Computed values

According to r2SCAN on r2SCAN+rVV10 geometries, an unsupported (101) nanosheet comprising 5 cationic layers of t-HfO2 (P42/nmc) (indexed on a 3.6 × 3.6 × 5.2 Å cell, with 2 × (O replaced by NH) on each face per 45 Å² cell) (remark: not checked against measurements) has a bulk energy difference ΔE, parent phase minus monoclinic (P21/c) phase of 147.5 meV per cation.